Simulation summary

| Formula | Symmetry | Case | Theory | Result |
|---|---|---|---|---|
| β-Al2TiO5 | Cmcm | P substituting for Al, 1 in 12 | r2SCAN | substitution energy 5.83 eV |
| RhMg₂ | P6̄2m | - | PBEsol | lowest optical phonon at the zone centre (negative if imaginary) 53.54 cm⁻¹ |